First-principles data

tetragonal Nb4NiAs (P4/mcc, #124), Zr replacing Nb, 1 in 16
functional: HSE
energy of substitution: -0.27 eV

hexagonal Sc7P3 (P63mc, #186), W replacing Sc (site 1 of 3), 1 in 28
functional: PET-OMAD-S (machine-learned potential)
energy of substitution: 0.53 eV

Sn3Ge5 (Fmm2), Si substituting for Ge (site 2 of 3), 1 in 20
functional: GGA-PBEsol
energy of substitution: 0.18 eV

ZrPdSi (Pnma), Ta substituting for Zr, 1 in 8
functional: r²SCAN
energy of substitution: 1.33 eV

kesterite Cu2ZnGeS4 (I-4), In substituting for Cu (site 1 of 2), 1 in 8
functional: revTPSS
energy of substitution: 1.51 eV

Nb2Cu3Si (P63/mmc), Cr substituting for Nb, 1 in 12
functional: HSE
energy of substitution: 0.24 eV

orthorhombic In6P2AsSb3 (Pmm2, #25), Pb replacing In (site 6 of 6), 1 in 12
functional: PBEsol+D3(BJ)
remark: doubtful: it includes the strain energy of another functional's geometry
energy of substitution: 1.15 eV

trigonal ordered Sn0.8Ge0.2S0.8Se1.2 (P3m1, #156), Si replacing Sn (site 2 of 4), 1 in 12
functional: r2SCAN+D3(BJ)
energy of substitution: 0.13 eV

orthorhombic Ga3N2P (Imm2, #44), Si replacing P, 1 in 5
functional: r2SCAN+D3(BJ)+SOC
remark: doubtful: it includes the strain energy of another functional's geometry
energy of substitution: 2.41 eV

CaIrP (P213), Au substituting for Ir, 1 in 8
functional: N12
energy of substitution: 0.83 eV

hexagonal TaN (P-62m, #189), Ag replacing Ta (3-fold site), 1 in 18
functional: PET-OMAD-S (machine-learned potential)
energy of substitution: 4.06 eV

monoclinic ordered GeS0.375Se0.625 (Pm, #6), Sb replacing S (site 2 of 3), 1 in 6
functional: SOGGA
remark: doubtful: it includes the strain energy of another functional's geometry
energy of substitution: 1.13 eV

orthorhombic Bi3AsS6 (Cmc21, #36), Se replacing S (next to 1 As and 3 Bi), 1 in 24
functional: r2SCAN+D3(BJ)-ATM
energy of substitution: 0.05 eV

Heusler MnCo2Ge, Cu replacing Ge, 1 in 8
functional: r²SCAN
energy of substitution: 1.96 eV

L12 TiPt3, Sc replacing Pt, 1 in 24
functional: PET-OMat-S (machine-learned potential)
energy of substitution: -0.11 eV

Cu2HgSiSe2Te2 (C2), As substituting for Se, 1 in 8
functional: GAM
energy of substitution: 0.93 eV

Mn5Si3-type Zr5Si3, Bi replacing Zr (8-fold site), 1 in 20
functional: HSE
energy of substitution: 3.31 eV

tetragonal Tl2ZnSnSe4 (I-42m, #121), Cd replacing Zn, 1 in 4
functional: HSE
remark: doubtful: it includes the strain energy of another functional's geometry
energy of substitution: 0.15 eV

monoclinic ordered Sn0.25Ge0.75O2 (C2/m, #12), Fe replacing Ge (site 2 of 2), 1 in 9
functional: r²SCAN
remark: doubtful: two programs disagree under PBEsol
energy of substitution: 1.69 eV

Pt3Al (I4/mcm), Sb substituting for Pt (site 1 of 2), 1 in 24
functional: r2SCAN+SOC
remark: doubtful: it includes the strain energy of another functional's geometry
energy of substitution: 0.57 eV

monoclinic CoAu2CuSn4 (P2/m, #10), Cd replacing Cu, 1 in 4
functional: vdW-DF
remark: doubtful: it includes the strain energy of another functional's geometry
energy of substitution: 0.60 eV

cubic Ti6Pt7Al16 (Fm-3m, #225), Ni replacing Pt (site 1 of 2), 1 in 7
functional: GGA-PBEsol
energy of substitution: 1.01 eV

MoSTe (P3m1), P substituting for S (site 1 of 3), 1 in 12
functional: r2SCAN+D3(BJ)
energy of substitution: 1.37 eV

tetragonal Ni2B (I4/mcm, #140), S replacing B, 1 in 8
functional: GGA-PBEsol
energy of substitution: 1.12 eV